Computed values

PET-OMAD-S (machine-learned potential) predicts that Al4C2SSe [I-4] has a B0 of 109 GPa. PBEsol gives LiLuC2O6 [R-3] a B0 of 61 GPa. HSEsol predicts that CaCuGaLa [F-43m] has a B0 of 52 GPa. r²SCAN gives AlCu₃ [P6₃/mmc] a B0 of 152 GPa.